Within r2SCAN+D3(BJ), ReMo₂S₃Se₃ (Cm, monoclinic) is found to have a formation energy of -0.69 eV/atom.
Sb$_2$Te$_3$ (Immm, orthorhombic) was studied in PET-OMat-S (machine-learned potential), where its formation energy equals -0.01 eV/atom. In the lab, Sb2Te3 (rhombohedral, R-3m) shows a formation enthalpy of -56.5 kJ/mol (298 K).
PbSnSe$_2$ (R$\bar{3}$m, rhombohedral) was studied in GGA-PBE (remark: doubtful: it includes the strain energy of another functional's geometry), where its formation energy equals -0.48 eV/atom.
Ti$_4$PdPt$_3$Sn$_4$ (P$\bar{4}$3m, cubic) was studied in GGA-PBEsol, where its formation energy equals -0.80 eV/atom.